DFT results

compound & system & theory & remark & result \\
\hline
bare (111)-oriented iridium surface & Ga atom (in C2H5Ga; bonded to C, and to 3 Ir of the surface) of reacted GaEt3 (split into C2H5Ga (on Ir) and 2 × C2H5 (on Ir)), adsorbate coverage of 0.98 per nm² & RPBE ΔSCF on r2SCAN+rVV10 geometries & its lab check passed, but had no case like this; its calibration, in a metal, may not carry over; other products may be lower & BE(Ga 2p3/2) relative to the Fermi edge with single-line experimental calibration 1116.09 eV \\
bare GaN(10-10) & surface Ga atom (bonded to 3 N, and to O of the adsorbate; 0.1 Å below the adsorbate-free surface's top heavy atom) beside intact adsorbed MeOH, coverage 1.01 per nm² & HSE06 ΔSCF on r2SCAN+rVV10 geometries & its lab check passed, but had no case like this; its calibration, in a metal, may not carry over; at best metastable, as a reacted form is lower & Ga 2p3/2 BE (vs. E$_{vac}$ of the adsorbate-free surface, one-point calibration to experiment) 1122.07 eV \\